{"compound": "monoclinic barium iridate", "space_group": "C2/m, no. 12", "system": "chlorine substitutional on oxygen (Cl_O) (site 1 of 6), sublattice concentration 1/18", "method": "GAM", "density of states within about 0.4 eV of the Fermi level [states/eV per atom]": 0.465, "spin polarisation near the Fermi level [%]": -13.83, "net spin moment of the cell [μB]": 2.107, "largest spin moment on one atom [μB]": 0.500}
{"compound": "NbNiSn", "space_group": "P63/mmc, no. 194", "method": "SOGGA11", "density of states within about 0.4 eV of the Fermi level [states/eV per atom]": 0.984}
{"compound": "In2NbS6Ta2", "space_group": "C2, no. 5", "system": "chlorine substitutional on sulfur (Cl_S), sublattice concentration 1/18", "method": "HSE06", "density of states within about 0.4 eV of the Fermi level [states/eV per atom]": 0.168}
{"compound": "δ′-dititanium nitride", "space_group": "I41/amd, no. 141", "system": "lanthanum substitutional on titanium (La_Ti), sublattice concentration 1/20", "method": "r²SCAN+SOC", "density of states within about 0.4 eV of the Fermi level [states/eV per atom]": 0.539}
{"compound": "MgMoPt6", "space_group": "P4/mmm, no. 123", "system": "indium substitutional on magnesium (In_Mg), sublattice concentration 1/4", "method": "r2SCAN", "density of states within about 0.4 eV of the Fermi level [states/eV per atom]": 0.665}
{"compound": "S4V5", "space_group": "I4/m, no. 87", "method": "LDA", "density of states within about 0.4 eV of the Fermi level [states/eV per atom]": 0.653}
{"compound": "AuAgIn4", "space_group": "P4/mmm", "method": "r2SCAN", "density of states within about 0.4 eV of the Fermi level [states/eV per atom]": 0.322}
{"compound": "C2SSc4Se", "space_group": "P-6m2, no. 187", "system": "silicon substitutional on carbon (Si_C), sublattice concentration 1/8", "method": "PBEsol", "density of states within about 0.4 eV of the Fermi level [states/eV per atom]": 0.167}
{"compound": "CuGe2Sc2", "space_group": "C2/m, no. 12", "method": "r²SCAN+SOC", "density of states within about 0.4 eV of the Fermi level [states/eV per atom]": 0.534}
{"compound": "CoMn2Mo2V", "space_group": "C2/m, no. 12", "method": "LDA (VWN)", "density of states within about 0.4 eV of the Fermi level [states/eV per atom]": 1.239}
{"compound": "rock-salt TiN", "space_group": "Fm-3m", "system": "Si substituting for Ti, 1 in 27", "method": "PBEsol", "density of states within about 0.4 eV of the Fermi level [states/eV per atom]": 0.385}
{"compound": "HgIn2Te2", "space_group": "P-1, no. 2", "system": "neutral tellurium antisite on the indium site (Te_In) (next to 6 Te), periodic cell with 30 atoms", "method": "PBEsol", "density of states within about 0.4 eV of the Fermi level [states/eV per atom]": 0.376}